| Crystal | Symmetry | System | Functional | Result | observed |
|---|---|---|---|---|---|
| NaCl-type ytterbium(II) selenide (100) | - | - | r2SCAN+rVV10 | surface energy 0.7 J/m² | - |
| Mo3Be | Pm-3n | (210) surface | r2SCAN | surface energy 2.9 J/m² | - |
| monoclinic GaTe | C2/m | - | r2SCAN | electronic permittivity by r2SCAN 9.86 | electronic permittivity 6.2 |
| barium hexafluoroiridate(IV) | R-3, #148 | - | r2SCAN | density 6.43 g/cm³; energy above competing phases -118 meV/atom; cohesive energy 4.53 eV/atom | - |
| Mg4ZnO5 | I4/m, #87 | - | r2SCAN | density 4.30 g/cm³; energy above competing phases 17 meV/atom; cohesive energy 4.94 eV/atom | - |
| ⅓ Cl + ⅓ F + ⅓ H on diamond (111) at +1.5% strain | - | - | r2SCAN | ionisation potential 6.23 eV; electron affinity 1.96 eV | - |
| SrPt2Ge2 | I4/mmm | (100) surface | PBE | work function 3.9 eV | - |
| jadeite-type NaAlGe2O6 | - | - | r2SCAN | net magnetic moment 0.0 μB per atom | - |